DFT results

Task: estimate the r²SCAN with HSE06 band edges result for C at the O position in tetragonal calcium selenate (space group I4_1/a) (in equilibrium with the phases into which the crystal would decompose).
Answer: charge-state +1 formation energy (E_F at the VB maximum) 2.35 eV and charge-state 0 formation energy (E_F at the VB maximum) 6.63 eV

Q: What does r²SCAN+rVV10 with HSE06 band edges give for a Ba-on-Mg antisite defect in trigonal BaMg2Bi2 (space group P-3m1) (in the growth that favours it most)?
A: The charge-state 0 formation energy (E_F at the VB maximum) is 1.50 eV.

Task: estimate the r²SCAN+rVV10 with HSE06 band edges result for a Se-on-Zn antisite defect in rhombohedral ordered Cd0.5Zn0.5Se (space group R3m) (in the growth that favours it most).
Answer: charge-state +2 formation energy (E_F at the VB maximum) 1.22 eV, charge-state +1 formation energy (E_F at the VB maximum) 1.14 eV, charge-state 0 formation energy (E_F at the VB maximum) 1.49 eV, charge-state -1 formation energy (E_F at the VB maximum) 2.89 eV and charge-state -2 formation energy (E_F at the VB maximum) 4.35 eV

Task: estimate the r²SCAN with HSE06 band edges result for N at the O position in monoclinic Al4GeO8 (space group C2/m) (site 4i at 0.44 0 0.08, in the growth that favours it most) (remark: further charges may be stable).
Answer: charge-state 0 formation energy (E_F at the VB maximum) 2.84 eV and charge-state -1 formation energy (E_F at the VB maximum) 5.75 eV

Task: estimate the r²SCAN+rVV10 with HSE06 band edges result for N on O's site in stibioclaudetite (SbAsO3) (space group P21/c) (site 4e at 0.35 0.64 0.45, in the growth that favours it most) (remark: further charges may be stable).
Answer: charge-state +3 formation energy (E_F at the VB maximum) 1.74 eV, charge-state +2 formation energy (E_F at the VB maximum) 2.21 eV, charge-state +1 formation energy (E_F at the VB maximum) 2.67 eV, charge-state 0 formation energy (E_F at the VB maximum) 3.25 eV and charge-state -1 formation energy (E_F at the VB maximum) 4.55 eV

Q: What does r²SCAN with HSE06 band edges give for Ag vacancy in Ag2ZnSiS4 (space group Pmn21) (in the growth that favours it most) (remark: further charges may be stable)?
A: The charge-state +1 formation energy (E_F at the VB maximum) is 0.93 eV and the charge-state -1 formation energy (E_F at the VB maximum) is 1.13 eV.

Task: estimate the r²SCAN with HSE06 band edges result for Gd at the Cu position in wurtzite-stannite Cu2MgSiSe4 (in the growth that favours it most).
Answer: charge-state 0 formation energy (E_F at the VB maximum) 3.82 eV, charge-state -1 formation energy (E_F at the VB maximum) 5.95 eV and charge-state -2 formation energy (E_F at the VB maximum) 7.60 eV

Task: estimate the r²SCAN with HSE06 band edges result for a Mg vacancy in tetragonal Cu2MgO4 (space group I4_1/a) (in equilibrium with the phases into which the crystal would decompose) (remark: further charges may be stable).
Answer: charge-state +2 formation energy (E_F at the VB maximum) 2.50 eV, charge-state 0 formation energy (E_F at the VB maximum) 4.24 eV and charge-state -2 formation energy (E_F at the VB maximum) 6.63 eV

Task: estimate the r²SCAN+rVV10 with HSE06 band edges result for the Se self-interstitial in tetragonal In2TeSe4 (space group I4/m) (in the growth that favours it most).
Answer: charge-state +2 formation energy (E_F at the VB maximum) 0.02 eV, charge-state +1 formation energy (E_F at the VB maximum) 0.60 eV, charge-state 0 formation energy (E_F at the VB maximum) 1.18 eV and charge-state -2 formation energy (E_F at the VB maximum) 4.63 eV

Q: What does r²SCAN with HSE06 band edges give for Ti vacancy in CaSc2TiO6 (space group R3) (in the growth that favours it most)?
A: The charge-state +4 formation energy (E_F at the VB maximum) is 2.98 eV, the charge-state +3 formation energy (E_F at the VB maximum) is 3.54 eV, the charge-state +1 formation energy (E_F at the VB maximum) is 5.49 eV, the charge-state 0 formation energy (E_F at the VB maximum) is 6.75 eV, the charge-state -1 formation energy (E_F at the VB maximum) is 8.51 eV and the charge-state -2 formation energy (E_F at the VB maximum) is 9.97 eV.

Task: estimate the r²SCAN+rVV10 with HSE06 band edges result for As at the Se position in β-gallium selenide (space group P6_3/mmc) (in the growth that favours it most).
Answer: charge-state 0 formation energy (E_F at the VB maximum) 1.32 eV and charge-state -1 formation energy (E_F at the VB maximum) 1.39 eV

Task: estimate the r²SCAN with HSE06 band edges result for O vacancy in rhombohedral YOF (space group R-3m) (in the growth that favours it most) (remark: further charges may be stable).
Answer: charge-state +2 formation energy (E_F at the VB maximum) -8.47 eV, charge-state +1 formation energy (E_F at the VB maximum) -4.09 eV, charge-state 0 formation energy (E_F at the VB maximum) 0.70 eV, charge-state -1 formation energy (E_F at the VB maximum) 6.66 eV and charge-state -2 formation energy (E_F at the VB maximum) 12.89 eV

Task: estimate the r²SCAN+rVV10 with HSE06 band edges result for a Sb-on-Al antisite defect in cubic ordered Ga0.25Al0.75Sb (space group P-43m) (in the growth that favours it most).
Answer: charge-state +2 formation energy (E_F at the VB maximum) 0.36 eV, charge-state +1 formation energy (E_F at the VB maximum) 0.83 eV, charge-state 0 formation energy (E_F at the VB maximum) 1.69 eV and charge-state -1 formation energy (E_F at the VB maximum) 3.18 eV

Q: What does r²SCAN with HSE06 band edges give for interstitial H in olivine-type calcium orthogermanate (in the growth that favours it most)?
A: The charge-state +1 formation energy (E_F at the VB maximum) is -2.06 eV and the charge-state -1 formation energy (E_F at the VB maximum) is 5.91 eV.

Task: estimate the r²SCAN with HSE06 band edges result for Li on Cd's site in wurtzite-stannite Cu2CdGeS4 (space group Pmn21) (in the growth that favours it most).
Answer: charge-state 0 formation energy (E_F at the VB maximum) 0.82 eV and charge-state -1 formation energy (E_F at the VB maximum) 0.91 eV

Task: estimate the r²SCAN+rVV10 with HSE06 band edges result for Se on Hg's site in HgZnSe2 (space group Pna21) (in the growth that favours it most).
Answer: charge-state +2 formation energy (E_F at the VB maximum) 0.99 eV, charge-state +1 formation energy (E_F at the VB maximum) 1.08 eV, charge-state 0 formation energy (E_F at the VB maximum) 1.30 eV, charge-state -1 formation energy (E_F at the VB maximum) 2.67 eV and charge-state -2 formation energy (E_F at the VB maximum) 3.82 eV